Calculated properties

We ran PBEsol on grain boundary diffusion of Sn along the Σ5 (310)[001] symmetric tilt grain boundary in fcc Rh (remark: the same calculation in r2SCAN missed its lab check; may depend on the cell's width) and found that its [13̄0] diffusion activation energy, migration plus any defect formation is 2.08 eV, its minimum activation energy over directions, referenced to bulk diffusion is -1.67 eV and its minimum Q_gb plus segregation energy, relative to lattice diffusion is -2.31 eV.